DFT results

formula	symmetry	functional	result
CaCo2N2	I4/mcm	DFT-r2SCAN	mean atoms-in-molecules (AIM) charge on Ca 1.48 e; mean atoms-in-molecules (AIM) charge on Co 0.55 e; mean atoms-in-molecules (AIM) charge on N -1.29 e
monoclinic Sr$_3$Au$_4$Al$_7$	C2/m	DFT-r2SCAN	mean atoms-in-molecules (AIM) charge on Sr 1.34 e; mean atoms-in-molecules (AIM) charge on Au -2.50 e; mean atoms-in-molecules (AIM) charge on Al 0.85 e
triclinic C$_9$H$_{11}$Br$_2$NO$_2$	P-1	r2SCAN+rVV10	mean atoms-in-molecules (AIM) charge on C 0.28 e; mean atoms-in-molecules (AIM) charge on H 0.10 e; mean atoms-in-molecules (AIM) charge on O -1.19 e; mean atoms-in-molecules (AIM) charge on N -1.03 e; mean atoms-in-molecules (AIM) charge on Br -0.10 e
orthorhombic Ca$_3$Ag$_2$Au$_9$	Immm	DFT-r2SCAN	mean atoms-in-molecules (AIM) charge on Ca 1.50 e; mean atoms-in-molecules (AIM) charge on Ag 0.07 e; mean atoms-in-molecules (AIM) charge on Au -0.52 e
monoclinic Li$_3$TiF$_6$	C2/c	r2SCAN+U	mean atoms-in-molecules (AIM) charge on Li 0.92 e; mean atoms-in-molecules (AIM) charge on Ti 2.21 e; mean atoms-in-molecules (AIM) charge on F -0.83 e
monoclinic Hg$_3$TeS$_2$	Cc	r2SCAN+rVV10	mean atoms-in-molecules (AIM) charge on Hg 0.45 e; mean atoms-in-molecules (AIM) charge on Te -0.16 e; mean atoms-in-molecules (AIM) charge on S -0.59 e
Pt3Cd	Pm-3m	DFT-r2SCAN	mean atoms-in-molecules (AIM) charge on Pt -0.26 e; mean atoms-in-molecules (AIM) charge on Cd 0.78 e
monoclinic TiTaF	Cm	r2SCAN+rVV10	mean atoms-in-molecules (AIM) charge on Ti 1.20 e; mean atoms-in-molecules (AIM) charge on Ta -0.42 e; mean atoms-in-molecules (AIM) charge on F -0.78 e
orthorhombic BaSrMgAsP	Cmc2$_1$	r2SCAN+rVV10	mean atoms-in-molecules (AIM) charge on Ba 1.33 e; mean atoms-in-molecules (AIM) charge on Sr 1.38 e; mean atoms-in-molecules (AIM) charge on Mg 1.55 e; mean atoms-in-molecules (AIM) charge on As -2.11 e; mean atoms-in-molecules (AIM) charge on P -2.15 e
cubic ScCu$_4$Ag	F-43m	DFT-r2SCAN	mean atoms-in-molecules (AIM) charge on Sc 1.61 e; mean atoms-in-molecules (AIM) charge on Cu -0.30 e; mean atoms-in-molecules (AIM) charge on Ag -0.41 e
Zr5W	Cm	DFT-r2SCAN	mean atoms-in-molecules (AIM) charge on Zr 0.40 e; mean atoms-in-molecules (AIM) charge on W -1.99 e
orthorhombic BaAg$_2$SnSe$_4$	I222	r2SCAN+rVV10	mean atoms-in-molecules (AIM) charge on Ag 0.28 e; mean atoms-in-molecules (AIM) charge on Ba 1.50 e; mean atoms-in-molecules (AIM) charge on Sn 1.28 e; mean atoms-in-molecules (AIM) charge on Se -0.84 e
Y2CoRu3Si4	P-4m2	DFT-r2SCAN	mean atoms-in-molecules (AIM) charge on Y 1.79 e; mean atoms-in-molecules (AIM) charge on Co -0.48 e; mean atoms-in-molecules (AIM) charge on Ru -1.24 e; mean atoms-in-molecules (AIM) charge on Si 0.15 e
orthorhombic La$_3$Ir$_2$Ge$_3$	Cmcm	DFT-r2SCAN	mean atoms-in-molecules (AIM) charge on La 1.46 e; mean atoms-in-molecules (AIM) charge on Ir -1.41 e; mean atoms-in-molecules (AIM) charge on Ge -0.52 e
tetragonal Sc$_5$Co$_2$Ag	I4/mcm	DFT-r2SCAN	mean atoms-in-molecules (AIM) charge on Sc 1.31 e; mean atoms-in-molecules (AIM) charge on Co -2.26 e; mean atoms-in-molecules (AIM) charge on Ag -1.98 e
Y2Fe17C2	C2/m	DFT-r2SCAN	mean atoms-in-molecules (AIM) charge on Y 1.74 e; mean atoms-in-molecules (AIM) charge on Fe -0.04 e; mean atoms-in-molecules (AIM) charge on C -1.43 e